First-principles data

BaYBi (space group I4/mmm, #139) by HSE06 => calculated band gap 0.0 eV